Computed values

Crystal, Symmetry, System, Method, Mean NN distance [Å], Mean Zn-site bond distance (CN = 12) [Å]
Au3Zn, "Pm-3m, no. 221", cell parameters taken from Au3Cd, DFT (PBEsol), 2.916, 2.916